crystal; space group; case; theory; Bader charge of O (ground state) [e]; change in the Bader charge of O (from the perfect crystal) [e]
alpha-quartz SiO2; P3221; Al on Si's site next to S on O's site, charge +1, atom: O with 1 Si at 1.73 Å, 1 S at 1.79 Å and 1 Al at 1.87 Å, 1.2 Å from the defect; r²SCAN; -1.38; 0.24